{"compound": "Si3N4 on polar-face Al0.25Ga0.75N", "system": "Si atom (bonded to 1 H at 1.42 Å and 3 N at 1.75 to 1.78 Å; bonded to the added H; 5.7 Å into the amorphous Si3N4 from the interface at the metal face (0001) of Al0.25Ga0.75N) at interstitial H (charge -1; 5.4 Å into the amorphous Si3N4 from the interface at the N face (000-1) of Al0.25Ga0.75N) in a stack", "method": "r2SCAN ΔSCF on HSE06 geometries", "remark": "atoms' shifts narrowly missed their lab check; one small model of the interface; includes a wider rearrangement of the stack; the frozen core made Si's shifts 12% too large in test molecules", "ΔEB(Si 2p) referenced to the average line position inside the a-Si3N4 layer without the defect [eV]": -1.07}
{"compound": "amorphous indium-gallium oxide (3:1 In:Ga)", "system": "O atom (bonded to 4 In; 3.77 Å from the defect) at interstitial H (charge -1; as a hydroxyl; nearest metals In at 2.5 Å, In at 2.6 Å, In at 2.8 Å, In at 3.0 Å and In at 3.3 Å)", "method": "DFT-r2SCAN", "remark": "such values missed their lab check; a learned potential made the glass; it may ionize in a larger cell; metals trap two of the electrons, and in HSE06 such forms are almost never as stable as charge +1", "¹⁷O C_Q [MHz]": -2.37, "asymmetry parameter η of the electric field gradient tensor": 0.87}
{"compound": "the reaction SiI* + H* → HI* + Si* on Mo/Si-terminated tetragonal MoSi2(110)", "method": "optB88-vdW//rev-vdW-DF2", "remark": "the same calculation in rev-vdW-DF2 missed its lab check; no saddle was found on the path", "energy of the highest point on the proposed path relative to the reactants adsorbed separately [eV]": 1.56}
{"compound": "wurtzite AlN with Ca on 16.7% of the cation sites and Ti on 16.7% of the cation sites", "system": "(0001) film at +1% biaxial strain, one quasi-random Al32Ca8Ti8N48 cell, uniform polarization reversal through the layered hexagonal structure", "method": "DFT-PBEsol", "remark": "the same calculation in r2SCAN+rVV10 missed its lab check; real films switch at far lower fields", "intrinsic coercive field from max. dE/dP along the path, forward switching [MV/cm]": 23.2, "intrinsic switching field from the maximum slope of the energy path, backward [MV/cm]": 21.7}